diamond cubic Si (Fd3̄m, cubic), substitutional B complexed with a Ni interstitial (B_Si–Niᵢ), charge 0, spin 1/2, about Cs symmetry, nucleus: B with 4 Si at 2.07 to 2.17 Å and 1 Ni at 2.10 Å, part of the defect, 2.1 Å from the atom with the most spin by PBEsol on HSE06 geometries (remark: another electronic state than HSE06's; the sign means little, as η is near 1) -> e²qQ/h for ¹¹B -0.36 MHz
hexagonal BN, Si substituting for B complexed with a N vacancy (Si_B–V_N), at the measured lattice, charge +1, spin 1/2, about C2 symmetry, nucleus: B with 2 N at 1.41 to 1.42 Å, with the most spin, mean of 2 alike by HSE06 hybrid DFT (remark: the sign means little, as η is near 1) -> e²qQ/h for ¹¹B 3.35 MHz, asymmetry parameter η 0.90
zinc-blende InP (F4̄3m, cubic), B substituting for In complexed with a H interstitial (B_In–Hᵢ), charge 0, spin 1/2, about C3v symmetry, nucleus: B with 1 H at 1.27 Å and 3 P at 2.04 Å, part of the defect, 3.21 Å from the atom with the most spin by r2SCAN on HSE06 geometries (remark: this charge is never the stable one) -> e²qQ/h for ¹¹B -0.90 MHz, net spin within the atom's Voronoi cell 0.139 electrons